Computed values

Crystal & Symmetry & Case & Method & Remark & Result \\
\hline
(010)-oriented ordered In$_{0.5}$Al$_{0.5}$P$_{0.5}$As$_{0.5}$ surface & Cm, monoclinic & 8.2 Å slab & HSE06 & - & mean nearest-neighbour distance 2.417 Å; vertical distance between the film's topmost and bottommost nuclei 6.810 Å; separation of the closest pair of atoms 2.319 Å \\
ordered In$_{0.2}$Ga$_{0.6}$Al$_{0.2}$N & Imm2, orthorhombic & neutral Al monovacancy, supercell size: 50 atoms & r²SCAN & - & total spin moment m$_{s}$ of the cell 3 μB; maximum local spin moment 0.602 μB \\
TiPd$_{2}$ & I4/mmm, tetragonal & Ti-site Sn, 1/9 substitution & r²SCAN+SOC & - & density of states within about 0.4 eV of the Fermi energy 0.584 states/eV per atom \\
ordered Sr$_{0.5}$Ca$_{0.5}$ZnSi & P$\bar{3}$m1, trigonal & - & BEEF-vdW & - & density of states within about 0.2 eV of the Fermi energy 0.216 states/eV per atom \\
TiNb$_{2}$Ru$_{4}$Al & R$\bar{3}$m, rhombohedral & neutral C at an interstitial site, 32-atom supercell, referenced to the pure elements & PBEsol & - & formation energy 0.61 eV \\
(110)-oriented MgTaRu$_{2}$ surface & Fm$\bar{3}$m, cubic & 6.6 Å slab & HLE17 & - & electron work function 4.81 eV \\
(100)-oriented Hf$_{5}$NbIn$_{2}$ surface & I4/mmm, tetragonal & 10.8 Å slab & HSE06 & - & density of states within about 0.2 eV of the Fermi energy 0.709 states/eV per atom \\
Y$_{2}$RuNi$_{3}$Ga$_{4}$ & P$\bar{4}$m2, tetragonal & Ga-site Al (site 2 of 3), 1/16 substitution & r²SCAN & - & lattice constant a 4.131 Å; c-axis length 9.611 Å; average distance from the impurity site to the 4 nearest atoms 2.400 Å; per-atom volume change ΔV/V$_{0}$ 0.050 % \\
ordered In$_{0.25}$Al$_{0.75}$Te & P6$_{3}$mc, hexagonal & - & LDA & - & calculated widest band gap in the vicinity of the Fermi level 0.738 eV; calculated HOMO-LUMO gap 0.738 eV \\
Ir8Pt & I4/mmm & (100) surface, 12.2 Å film & SevenNet-l3i5 (machine-learned potential) & - & surface energy 2.50 J/m² \\
WTi$_{3}$C$_{4}$ & I4/mmm, tetragonal & - & LDA & - & density of states within about 0.4 eV of the Fermi energy 0.305 states/eV per atom \\
GaAl$_{2}$P$_{3}$ & P6$_{3}$mc, hexagonal & neutral Ga monovacancy, 36-atom supercell, referenced to the pure elements & PBEsol & doubtful & formation energy 4.54 eV \\